First-principles data

At the rev-vdW-DF2 level, AlCl/Mo(110) (1.12 nm² cell) (remark: not checked against measurements) shows a mean adsorption energy per adsorbate at 0.9 per nm² (negative values mean binding) of -2.71 eV, a mean adsorption energy per adsorbate at 7.1 per nm² (negative values mean binding) of -2.99 eV, a mean adsorption energy per adsorbate at 8.9 per nm² (negative values mean binding) of -2.99 eV, a mean adsorption energy per adsorbate at 10.7 per nm² (negative values mean binding) of -2.88 eV, a mean adsorption energy per adsorbate at 11.6 per nm² (negative values mean binding) of -2.61 eV and a mean adsorption energy per adsorbate at 12.5 per nm² (negative values mean binding) of -2.41 eV.

At the r2SCAN+rVV10//rev-vdW-DF2 level, CO/Ru(10-15) (1.35 nm² cell) (remark: the surface itself rearranges; a forced packing, past saturation) shows a mean adsorption energy per adsorbate at 18.5 per nm² (negative values mean binding) of -1.29 eV.

According to RPBE//rev-vdW-DF2, PF3/Rh(211) (1.07 nm² cell) has a mean adsorption energy per adsorbate at 6.6 per nm² (negative values mean binding) of -0.37 eV.

At the RPBE//rev-vdW-DF2 level, CO adlayer on the Ni/Si-terminated NiSi(111) surface (1.16 nm² cell) (remark: not checked against measurements; a forced packing, past saturation) shows a mean adsorption energy per adsorbate at 11.2 per nm² (negative values mean binding) of -0.23 eV.

At the r2SCAN+rVV10//rev-vdW-DF2 level, NO adsorbed on Si-terminated tetragonal WSi2(112) (1.24 nm² cell) (remark: not checked against measurements) shows a mean adsorption energy per adsorbate at 0.8 per nm² (negative values mean binding) of -2.72 eV.

At the rev-vdW-DF2 level, an adlayer of N(CH3)3 on Al-terminated Al3Ta(110) (1.4 nm² cell) (remark: not checked against measurements) shows a mean adsorption energy per adsorbate at 0.7 per nm² (negative values mean binding) of -1.08 eV, a mean adsorption energy per adsorbate at 1.4 per nm² (negative values mean binding) of -1.04 eV, a mean adsorption energy per adsorbate at 2.2 per nm² (negative values mean binding) of -0.98 eV and a mean adsorption energy per adsorbate at 2.9 per nm² (negative values mean binding) of -0.82 eV.

At the rev-vdW-DF2 level, an adlayer of C6H6 on the Al termination of Al3Ti(110) (1.87 nm² cell) (remark: not checked against measurements) shows a mean adsorption energy per adsorbate at 0.5 per nm² (negative values mean binding) of -0.52 eV, a mean adsorption energy per adsorbate at 1.1 per nm² (negative values mean binding) of -0.51 eV, a mean adsorption energy per adsorbate at 1.6 per nm² (negative values mean binding) of -0.51 eV and a mean adsorption energy per adsorbate at 2.1 per nm² (negative values mean binding) of -0.51 eV.

At the r2SCAN+rVV10//rev-vdW-DF2 level, CH3 adsorbed on Si-terminated tetragonal MoSi2(112) (1.24 nm² cell) (remark: not checked against measurements; the surface itself rearranges; may be far too high, as forms that rebuild the surface were set aside) shows a mean adsorption energy per adsorbate at 11.3 per nm² (negative values mean binding) of -1.72 eV and a mean adsorption energy per adsorbate at 12.1 per nm² (negative values mean binding) of -1.54 eV.

According to r2SCAN+rVV10//rev-vdW-DF2, AlCl adlayer on the Al/Ir-terminated IrAl(110) surface (1.02 nm² cell) (remark: not checked against measurements) has a mean adsorption energy per adsorbate at 1.0 per nm² (negative values mean binding) of -3.93 eV, a mean adsorption energy per adsorbate at 2.9 per nm² (negative values mean binding) of -3.90 eV, a mean adsorption energy per adsorbate at 3.9 per nm² (negative values mean binding) of -3.91 eV, a mean adsorption energy per adsorbate at 4.9 per nm² (negative values mean binding) of -3.88 eV, a mean adsorption energy per adsorbate at 5.9 per nm² (negative values mean binding) of -3.85 eV and a mean adsorption energy per adsorbate at 6.8 per nm² (negative values mean binding) of -3.78 eV.

At the r2SCAN+rVV10//rev-vdW-DF2 level, the NO adsorbate layer on the mixed Mo–N termination of β-Mo2N(001) (1.08 nm² cell) (remark: not checked against measurements) shows a mean adsorption energy per adsorbate at 0.9 per nm² (negative values mean binding) of -3.85 eV, a mean adsorption energy per adsorbate at 1.9 per nm² (negative values mean binding) of -3.84 eV, a mean adsorption energy per adsorbate at 2.8 per nm² (negative values mean binding) of -3.77 eV, a mean adsorption energy per adsorbate at 5.6 per nm² (negative values mean binding) of -3.38 eV, a mean adsorption energy per adsorbate at 10.2 per nm² (negative values mean binding) of -2.70 eV and a mean adsorption energy per adsorbate at 11.1 per nm² (negative values mean binding) of -2.60 eV.

At the r2SCAN+rVV10//rev-vdW-DF2 level, CO/Pt(111) (1.29 nm² cell) shows a mean adsorption energy per adsorbate at 0.8 per nm² (negative values mean binding) of -2.15 eV, a mean adsorption energy per adsorbate at 2.3 per nm² (negative values mean binding) of -2.06 eV, a mean adsorption energy per adsorbate at 4.7 per nm² (negative values mean binding) of -2.02 eV, a mean adsorption energy per adsorbate at 7.0 per nm² (negative values mean binding) of -1.97 eV, a mean adsorption energy per adsorbate at 9.3 per nm² (negative values mean binding) of -1.87 eV and a mean adsorption energy per adsorbate at 11.7 per nm² (negative values mean binding) of -1.66 eV.

According to RPBE//rev-vdW-DF2, an adlayer of CH3 on Si-terminated MnP-type RhSi(011) (axes b < a < c) (1.58 nm² cell) (remark: not checked against measurements; the surface itself rearranges; at best metastable in rev-vdW-DF2; a forced packing, past saturation) has a mean adsorption energy per adsorbate at 12.6 per nm² (negative values mean binding) of -0.71 eV.